Calculated properties

Compound & Symmetry & Method & Elastic Debye temperature [K] \\
\hline
Sn2Pb3Si3 & Amm2 & MACE-MPA-0 (machine-learned potential) & 133.4 \\
ZrPt$_{2}$Cu & I4/mmm & GGA-PBEsol & 316.6 \\
Rb$_{2}$BaSn$_{2}$Te$_{4}$ & C2/m & GGA-PBEsol & 138.6 \\
FeMn3B2 & Fmm2 & GGA-PBEsol & 738.8 \\